Task: estimate the r²SCAN on HSE06 geometries result for Ti on Hf's site next to Zr on Hf's site in HfO2 (Pca21) (charge -2, spin 1, about C1 symmetry, nucleus: Ti with 7 O at 2.15 to 2.40 Å, part of the defect and with the most spin) (remark: transition-metal guests' couplings missed their lab check; much of the isotropic part may be the PAW potential's error; the electron may be partly the host's own; the orbital term is left out, and may be large; in a test radical the isotropic part was over 25% off the all-electron value).
Answer: A_iso(⁴⁷Ti) 20.4 MHz

Task: estimate the PBEsol on HSE06 geometries result for Ru_Ti in rutile (titanium dioxide) (charge +2, spin 1, about C2 symmetry, nucleus: Ti with 6 O at 1.89 to 2.13 Å, 3.66 Å from the atom with the most spin, mean of 2 alike) (remark: hardly checked against measurements for such a metal).
Answer: A_iso(⁴⁷Ti) -1.52 MHz and ⁴⁷Ti anisotropic hyperfine coupling b (A∥ = a + 2b) -0.28 MHz

Task: estimate the PBEsol on HSE06 geometries result for Cr_Ti in antiferrodistortive STO (charge -1, spin 3/2, about C1 symmetry, nucleus: Ti with 6 O at 1.91 to 2.02 Å, 3.88 Å from the atom with the most spin, mean of 3 alike) (remark: hardly checked against measurements for such a metal; some of the distortion may be the host's own; its structure isn't quite that of the measured centre).
Answer: A_iso(⁴⁷Ti) 1.17 MHz and ⁴⁷Ti anisotropic hyperfine coupling b (A∥ = a + 2b) -0.06 MHz